DFT results

product complex of the gas-phase ligand exchange Ti(CH3)2Cp2 + BH3 → TiH(CH3)Cp2 + BH2CH3, singlet by ωB97X-D3(BJ) -> B–C distance (bond formed in the reaction) 1.60 Å, Mayer bond index of the B-C bond that the reaction creates 1.15
intermediate formed when GaH(C<sub>2</sub>H<sub>5</sub>)<sub>2</sub> undergoes gas-phase ligand exchange with BH<sub>3</sub> to yield GaH<sub>2</sub>(C<sub>2</sub>H<sub>5</sub>) and BH<sub>2</sub>CH<sub>2</sub>CH<sub>3</sub>, singlet, with both the old and the new bonds by ωB97X-D3(BJ) -> B–C distance (bond formed in the reaction) 1.68 Å, Mayer bond index of the B-C bond that the reaction creates 0.82
the reactant complex of the gas-phase ligand exchange SnH2(CH3)2 + BH3 → SnH3(CH3) + BH2CH3, singlet by ωB97X-D3(BJ) -> B–C distance (bond formed in the reaction) 3.44 Å, Mayer bond index of the B-C bond that the reaction creates 0.00